Computed values

r²SCAN+U run on LiGe2VO6 (space group #14) finished: gap slope with pressure = -4.8 meV/GPa, calculated gap slope with log volume = 0.49 eV, calculated least direct gap slope with log volume = 0.43 eV, log moment slope with log volume = 0.16, hydrostatic bulk modulus = 103 GPa
r2SCAN run on K2MoH7 (space group #15) finished: gap slope with pressure = -26.6 meV/GPa, calculated gap slope with log volume = 1.03 eV, calculated least direct gap slope with log volume = -1.15 eV, log moment slope with log volume = 0.27, hydrostatic bulk modulus = 38.9 GPa
r²SCAN+U run on chromium(II,III) fluoride (space group #15) finished: gap slope with pressure = -16.1 meV/GPa, calculated gap slope with log volume = 0.70 eV, calculated least direct gap slope with log volume = 0.64 eV, log moment slope with log volume = 0.02, hydrostatic bulk modulus = 43.5 GPa
r2SCAN run on Y3IrO7 (space group #11) finished: gap slope with pressure = -10.1 meV/GPa, calculated gap slope with log volume = 1.54 eV, calculated least direct gap slope with log volume = 1.63 eV, log moment slope with log volume = 0.20, hydrostatic bulk modulus = 151 GPa
r2SCAN run on β-barium hydroxide finished: gap slope with pressure = 106 meV/GPa, calculated gap slope with log volume = -4.99 eV, calculated least direct gap slope with log volume = -4.99 eV, hydrostatic bulk modulus = 47.2 GPa
r2SCAN run on FeSbSe (space group P21/c) finished: gap slope with pressure = 9.6 meV/GPa, calculated gap slope with log volume = -1.12 eV, calculated least direct gap slope with log volume = -1.33 eV, hydrostatic bulk modulus = 117 GPa
r²SCAN+U run on Cs2KMnF6 (space group I4/mmm) finished: gap slope with pressure = -18.6 meV/GPa, calculated gap slope with log volume = 0.73 eV, calculated least direct gap slope with log volume = 0.58 eV, log moment slope with log volume = 0.04, hydrostatic bulk modulus = 39.1 GPa
r²SCAN+rVV10 run on RbK2BiSe3 (space group #198) finished: gap slope with pressure = 12.8 meV/GPa, calculated gap slope with log volume = -0.21 eV, calculated least direct gap slope with log volume = -0.24 eV, hydrostatic bulk modulus = 16.8 GPa
r2SCAN run on Cs2SiH5F (space group #107) finished: gap slope with pressure = 168 meV/GPa, calculated gap slope with log volume = -2.93 eV, calculated least direct gap slope with log volume = -3.68 eV, hydrostatic bulk modulus = 17.4 GPa
r²SCAN+rVV10 run on ordered W0.25Mo0.75Te0.5Se1.5 (space group #187) finished: gap slope with pressure = 59.3 meV/GPa, calculated gap slope with log volume = -2.24 eV, calculated least direct gap slope with log volume = -2.24 eV, hydrostatic bulk modulus = 37.8 GPa
r2SCAN run on RhSbTe (space group #29) finished: gap slope with pressure = -1.4 meV/GPa, calculated gap slope with log volume = 0.16 eV, calculated least direct gap slope with log volume = 0.39 eV, hydrostatic bulk modulus = 113 GPa
r2SCAN run on Li3Nd3W2O12 (space group #230) (remark: 4f levels left out) finished: gap slope with pressure = 19.3 meV/GPa, calculated gap slope with log volume = -2.61 eV, calculated least direct gap slope with log volume = -2.81 eV, hydrostatic bulk modulus = 135 GPa
r²SCAN+U run on NiSc2SnO6 (space group R3) finished: gap slope with pressure = 20.6 meV/GPa, calculated gap slope with log volume = -3.76 eV, calculated least direct gap slope with log volume = -3.73 eV, log moment slope with log volume = 0.01, hydrostatic bulk modulus = 183 GPa
r²SCAN+rVV10 run on Ba2HfS4 (space group I4/mmm) finished: gap slope with pressure = -25.0 meV/GPa, calculated gap slope with log volume = 1.60 eV, calculated least direct gap slope with log volume = 2.81 eV, hydrostatic bulk modulus = 64.0 GPa
r²SCAN+rVV10 run on CaBiCuSe3 (space group #11) finished: gap slope with pressure = 74.9 meV/GPa, calculated gap slope with log volume = -3.84 eV, calculated least direct gap slope with log volume = -4.03 eV, hydrostatic bulk modulus = 51.3 GPa
r²SCAN+rVV10 run on Rb2TcI4Br2 (space group C2/m) finished: gap slope with pressure = -83.3 meV/GPa, calculated gap slope with log volume = 1.26 eV, calculated least direct gap slope with log volume = 1.26 eV, log moment slope with log volume = 0.14, hydrostatic bulk modulus = 15.2 GPa
r2SCAN run on Sr5TaN4F2 (space group #38) finished: gap slope with pressure = 17.8 meV/GPa, calculated gap slope with log volume = -1.19 eV, calculated least direct gap slope with log volume = 0.87 eV, log moment slope with log volume = -0.04, hydrostatic bulk modulus = 66.9 GPa
r²SCAN+rVV10 run on Cd5TeS4 (space group I-4m2) finished: gap slope with pressure = 47.5 meV/GPa, calculated gap slope with log volume = -2.75 eV, calculated least direct gap slope with log volume = -2.37 eV, hydrostatic bulk modulus = 57.9 GPa
r2SCAN run on double perovskite strontium yttrium tantalate finished: gap slope with pressure = 15.2 meV/GPa, calculated gap slope with log volume = -2.28 eV, calculated least direct gap slope with log volume = -2.77 eV, hydrostatic bulk modulus = 150 GPa
r2SCAN run on Sc3Al3C2O5 (space group #194) finished: gap slope with pressure = -1.9 meV/GPa, calculated gap slope with log volume = 0.36 eV, calculated least direct gap slope with log volume = -1.73 eV, hydrostatic bulk modulus = 195 GPa
r²SCAN+rVV10 run on C5H12Cl2N4OZn (space group #2) finished: gap slope with pressure = -54.4 meV/GPa, calculated gap slope with log volume = 0.57 eV, calculated least direct gap slope with log volume = 0.05 eV, hydrostatic bulk modulus = 10.4 GPa
r2SCAN run on 39H-silicon carbide finished: gap slope with pressure = 0.2 meV/GPa, calculated gap slope with log volume = -0.04 eV, calculated least direct gap slope with log volume = -0.30 eV, hydrostatic bulk modulus = 228 GPa [expt.: SiC (3C, F-43m): pressure slope of the gap = -4 meV/GPa (indirect gap, initial slope at zero pressure, corrected for TO(X) phonon shift, optical absorption); SiC (phase not stated): bulk modulus = 224 GPa]
r²SCAN+U run on BaFe3(PO4)3 (space group Imma) finished: gap slope with pressure = -0.9 meV/GPa, calculated gap slope with log volume = 0.11 eV, calculated least direct gap slope with log volume = 0.23 eV, log moment slope with log volume = 0.05, hydrostatic bulk modulus = 114 GPa
r²SCAN+U run on MnSnF4 (space group #2) finished: gap slope with pressure = -202 meV/GPa, calculated gap slope with log volume = 4.75 eV, calculated least direct gap slope with log volume = 5.36 eV, log moment slope with log volume = 0.03, hydrostatic bulk modulus = 23.5 GPa